Simulation summary

## an isolated pair of neutral S and I atoms, lowest electronic state found, head-on collision, by centre-of-mass energy
scalar-relativistic r2SCAN results
remark: not checked against measurements
apsis of the collision at 1 eV: 1.847 Å
apsis of the collision at 3 eV: 1.770 Å
apsis of the collision at 10 eV: 1.614 Å
apsis of the collision at 30 eV: 1.403 Å
apsis of the collision at 100 eV: 1.113 Å
apsis of the collision at 300 eV: 0.833 Å

## pair of neutral H and P atoms in vacuum, lowest electronic state found, head-on collision, by centre-of-mass energy
scalar-relativistic LDA results
remark: not checked against measurements
apsis of the collision at 1000 eV: 0.1138 Å
apsis of the collision at 3000 eV: 0.0518 Å